First-principles data

With r²SCAN, we obtain for an O atom (bonded to 1 In, 1 Ga and 1 Zn at 1.86 to 2.15 Å) in amorphous InGaZnO4 (cooled at 3 K/ps) (defect-free, quenched sample 5) (remark: such values missed their lab check; a learned potential made the glass) a NQCC C_Q for ¹⁷O of 3.38 MHz and a η (EFG) of 0.63.
Calculations on an O atom (bonded to 3 In and 1 Zn at 2.00 to 2.27 Å) in amorphous In-Ga-Zn oxide (In:Ga:Zn = 3:1:2) (defect-free, quenched sample 1) with r2SCAN with semicore states (remark: such values missed their lab check; a learned potential made the glass) yield a NQCC C_Q for ¹⁷O of -1.74 MHz.
Calculations on an O atom (bonded to 1 In and 2 Zn; 3.10 Å from the defect) at an O vacancy holding two H (charge 0; as two H on metals; the missing O was bonded to 2 In and 2 Zn; nearest metals Zn at 1.8 Å, In at 2.2 Å, In at 2.4 Å, Zn at 3.0 Å and Ga at 3.4 Å) in amorphous 1:1:2 indium-gallium-zinc oxide with LAK on r2SCAN geometries (remark: such values missed their lab check; a learned potential made the glass) yield a NQCC C_Q for ¹⁷O of 4.24 MHz.
Calculations on an O atom (bonded to 1 In, 1 Ga and 2 Zn at 1.88 to 2.18 Å) in amorphous In-Ga-Zn oxide (In:Ga:Zn = 1:3:2) (defect-free, quenched sample 5) with LAK on r2SCAN geometries (remark: such values missed their lab check; a learned potential made the glass) yield a NQCC C_Q for ¹⁷O of 2.28 MHz.
With LAK on r2SCAN geometries, we obtain for an O atom (neighbours In at 2.06 Å (which has 5 O), In at 2.08 Å (6 O), In at 2.12 Å (6 O); 2.97 Å from the defect) at an O vacancy holding one H (charge -1; as H on metal; the missing O was bonded to 3 In and 1 Zn; nearest metals Zn at 1.6 Å, In at 2.1 Å, In at 2.2 Å, In at 3.6 Å and In at 3.7 Å) in amorphous 4:1:1 indium-gallium-zinc oxide (remark: such values missed their lab check; a learned potential made the glass; it may ionize in a larger cell; metals trap two of the electrons, and in HSE06 such forms are almost never as stable as charge +1; includes a lasting rearrangement of the glass) a NQCC C_Q for ¹⁷O of 3.47 MHz and a η (EFG) of 0.85.